Calculated properties

| compound | symmetry | method | remark | net spin moment [Bohr magnetons per atom] |
|---|---|---|---|---|
| AlZn$_2$Ag$_2$ | C2/c | r²SCAN | - | 0.00 |
| LaSbO$_4$ | C2/c | HSE06 | - | 0.00 |
| RhLaAs | I4$_1$md | r²SCAN | - | 0.00 |
| Rh$_9$Y$_4$Si$_5$ | R-3m | r²SCAN | - | 0.00 |
| COS | R3m | r2SCAN+rVV10 | - | 0.00 |
| In$_3$Ag$_8$ | C2/m | r²SCAN | - | 0.00 |
| CdPd3P16F48 | F-43m | r2SCAN+rVV10 | the magnetic order is undecided | 0.03 |
| GaNiFe$_6$N$_2$ | Fm-3m | r²SCAN | - | 1.54 |
| Y4N3 | R-3m | r2SCAN+D4 | - | 0.00 |
| Bi$_2$SnPt$_3$ | Cmcm | r2SCAN+rVV10 | - | 0.00 |
| Au$_3$Pd$_6$Te | P2$_1$/m | r²SCAN | - | 0.00 |
| MoZr$_4$C$_5$ | R-3m | r²SCAN | - | 0.00 |
| HfPbO$_3$ | I4/m | HSE06 | - | 0.00 |
| Mn$_3$Ti$_2$Ge | P6$_3$/mmc | r²SCAN | the magnetic order is undecided | 0.18 |
| Pb$_2$RuHf$_6$ | P-62m | r²SCAN | - | 0.00 |
| Sm5Tl2 | Ibam | r²SCAN | 4f moments left out; the magnetic order is undecided | 0.21 |
| BiRuO4 | P21/c | r²SCAN | - | 0.00 |
| Pt$_{15}$OsB$_{16}$ | Cm | r²SCAN | - | 0.00 |
| ordered Sc$_{0.125}$Al$_{0.875}$TiN$_2$ | P-1 | r²SCAN | - | 0.00 |
| CoO$_2$ | I4/m | HSE06 | - | 0.00 |
| Ti$_6$Li$_2$O$_{13}$ | C2/m | HSE06 | - | 0.00 |
| GaSr$_3$Ge$_3$ | Imm2 | r²SCAN | - | 0.00 |
| Zn5TeSe4 | R3m | r²SCAN | - | 0.00 |
| Ir$_2$MgO$_6$ | P4$_2$/mnm | r²SCAN | - | 0.00 |
| Tm$_8$Pb$_{15}$GeSb$_8$O$_{48}$ | P1 | r2SCANh | 4f moments left out | 0.00 |
| Sc6Ga2O | Fm-3m | r²SCAN | - | 0.41 |
| In3AsTe3 | Cm | HSEsol | - | 0.00 |
| Zr63Os | Im-3m | r²SCAN | the magnetic order is undecided | 0.02 |
| Th$_3$CeO$_8$ | R-3m | HSE06 | - | 0.00 |
| CaMg8Cd4Zn3S16 | I-4m2 | r2SCANh | - | 0.00 |
| AlGa$_3$Zr$_3$ | C2/m | r2SCAN+rVV10 | - | 0.00 |
| Ag$_3$BaTe$_3$ | P6$_3$/m | r²SCAN | - | 0.00 |